Simulation summary

When In at the Σ5 (001) twist grain boundary in fcc Cu (one solute atom per 0.64 nm²) is calculated with RPBE (remark: the same calculation in r2SCAN missed its lab check), the solute segregation energy to the lowest-energy site from a substitutional site in bulk Cu (negative if bound) is -0.60 eV.